Calculated properties

[DFT (LDA)] BSe, sheet, two layers, parallel, Se over B: ionization potential = 5.56 eV